First-principles data

Cs2InNaP2 in Ibam by r²SCAN+rVV10 -> mean Bader charge (Cs) 0.70 e, mean Bader charge (Na) 0.80 e, mean Bader charge (In) 0.78 e, mean Bader charge (P) -1.49 e
Au3Rh2Zn4 in P-3m1 by r2SCAN -> mean Bader charge (Rh) -0.37 e, mean Bader charge (Au) -0.52 e, mean Bader charge (Zn) 0.57 e
Fe5MnV6 in Immm by r2SCAN -> states at the Fermi level 0.64 per eV per atom
Cl8Fe2Zn in C2/m by r²SCAN+U+rVV10 -> Curie Weiss temperature -43 K